r²SCAN run on amorphous indium gallium zinc oxide with an atomic ratio of In:Ga:Zn = 1:4:1, O atom (bonded to 1 In and 3 Ga; 2.93 Å from the defect) at an O vacancy holding one H (charge +1; as H on metal; the missing O was bonded to 1 In and 2 Ga; nearest metals Ga at 2.1 Å, In at 2.5 Å, Ga at 2.6 Å, Ga at 3.2 Å and Ga at 3.4 Å) (remark: such values missed their lab check; a learned potential made the glass) finished: quadrupole coupling C_Q of ¹⁷O = 3.13 MHz, field-gradient asymmetry η = 0.82
LAK on r2SCAN geometries run on amorphous indium zinc oxide with an atomic In:Zn ratio of 5:1, O atom (bonded to 4 In; 2.50 Å from the defect) at an O vacancy (charge +2; the missing O was bonded to 4 In; nearest metals In at 2.0 Å, In at 2.5 Å, In at 2.9 Å, In at 3.0 Å and Zn at 3.2 Å) (remark: such values missed their lab check; a learned potential made the glass; includes a lasting rearrangement of the glass) finished: quadrupole coupling C_Q of ¹⁷O = 1.60 MHz
LAK on r2SCAN geometries run on amorphous indium gallium zinc oxide with an atomic ratio of In:Ga:Zn = 1:3:6, O atom (bonded to 1 In, 1 Ga and 2 Zn; 3.36 Å from the defect) at interstitial H (charge -1; as a hydroxyl; nearest metals Zn at 2.3 Å, Zn at 2.4 Å, Ga at 2.6 Å, Zn at 2.6 Å and In at 3.0 Å) (remark: such values missed their lab check; a learned potential made the glass; metals trap two of the electrons, and in HSE06 such forms are almost never as stable as charge +1; includes a lasting rearrangement of the glass) finished: quadrupole coupling C_Q of ¹⁷O = 2.19 MHz
HSE06 on r2SCAN geometries run on amorphous indium gallium zinc oxide with an atomic ratio of In:Ga:Zn = 1:2:1, O atom (bonded to 1 In and 2 Ga at 1.85 to 2.06 Å), pristine, quenched model 6 (remark: such values missed their lab check; a learned potential made the glass) finished: quadrupole coupling C_Q of ¹⁷O = 6.10 MHz
HSE06 on r2SCAN geometries run on amorphous indium gallium oxide with an atomic In:Ga ratio of 1:2, O atom (bonded to 2 In and 1 Ga; 3.32 Å from the defect) at an O vacancy holding one H (charge +1; as H on metal; the missing O was bonded to 3 Ga; nearest metals Ga at 1.9 Å, Ga at 1.9 Å, Ga at 2.6 Å, In at 3.2 Å and Ga at 3.3 Å) (remark: such values missed their lab check; a learned potential made the glass) finished: quadrupole coupling C_Q of ¹⁷O = 5.14 MHz
r²SCAN run on amorphous indium gallium zinc oxide with an atomic ratio of In:Ga:Zn = 2:3:1, O atom (bonded to 2 In and 1 Ga; 2.79 Å from the defect) at an O vacancy with one H 2.6 Å away (charge -1; as H on metal; the missing O was bonded to 3 In; the metals nearest to the vacant site are In at 1.5 Å, In at 2.0 Å, In at 2.3 Å, Ga at 3.1 Å and Zn at 3.2 Å) (remark: such values missed their lab check; a learned potential made the glass; metals trap two of the electrons, and in HSE06 such forms are almost never as stable as charge +1) finished: quadrupole coupling C_Q of ¹⁷O = 4.40 MHz, field-gradient asymmetry η = 0.77
HSE06 on r2SCAN geometries run on amorphous Ga-Zn oxide (Ga:Zn = 5:1), O atom (bonded to 2 Ga and 1 Zn at 1.87 to 1.96 Å), defect-free, quenched sample 5 (remark: such values missed their lab check; a learned potential made the glass; the sign means little, as η is near 1) finished: quadrupole coupling C_Q of ¹⁷O = -3.81 MHz
r²SCAN run on amorphous Ga-Zn oxide (Ga:Zn = 1:5), O atom (bonded to 4 Zn at 1.95 to 2.01 Å), defect-free, quenched sample 6 (remark: such values missed their lab check; a learned potential made the glass) finished: quadrupole coupling C_Q of ¹⁷O = 2.14 MHz, field-gradient asymmetry η = 0.81
LAK on r2SCAN geometries run on amorphous indium gallium zinc oxide with an atomic ratio of In:Ga:Zn = 3:2:1, O atom (bonded to 2 In and 1 Ga; to 3 In and 1 Ga without the defect; 2.58 Å from the defect) at an O vacancy (charge +2; the missing O was bonded to 4 In; nearest metals In at 2.3 Å, In at 2.5 Å, In at 2.6 Å, In at 2.9 Å and In at 3.2 Å) (remark: such values missed their lab check; a learned potential made the glass) finished: quadrupole coupling C_Q of ¹⁷O = 3.47 MHz
r²SCAN run on low-density non-crystalline InGaZnO4 (mass density 4.75 g/cm³), O atom (bonded to 2 In and 1 Ga; 3.83 Å from the defect) at an O vacancy holding one H (charge -1; as H on metal; the missing O was bonded to 3 In; nearest metals In at 1.7 Å, In at 1.7 Å, In at 2.2 Å, Zn at 3.1 Å and Zn at 3.3 Å) (remark: such values missed their lab check; a learned potential made the glass; it may ionize in a larger cell; metals trap two of the electrons, and in HSE06 such forms are almost never as stable as charge +1) finished: quadrupole coupling C_Q of ¹⁷O = -4.00 MHz, field-gradient asymmetry η = 0.65
HSE06 on r2SCAN geometries run on amorphous indium gallium oxide with an atomic In:Ga ratio of 1:5, O atom (bonded to 3 Ga at 1.87 to 1.92 Å), pristine, quenched model 3 (remark: such values missed their lab check; a learned potential made the glass) finished: quadrupole coupling C_Q of ¹⁷O = 5.51 MHz
r²SCAN run on amorphous In-Zn oxide (In:Zn = 1:2), O atom (bonded to 1 In and 3 Zn; 2.79 Å from the defect) at an O vacancy holding two H (charge 0; as two H on metals; the missing O was bonded to 2 In and 1 Zn; nearest metals Zn at 1.8 Å, In at 1.9 Å, In at 2.4 Å, In at 3.1 Å and Zn at 3.6 Å) (remark: such values missed their lab check; a learned potential made the glass) finished: quadrupole coupling C_Q of ¹⁷O = -3.03 MHz, field-gradient asymmetry η = 0.57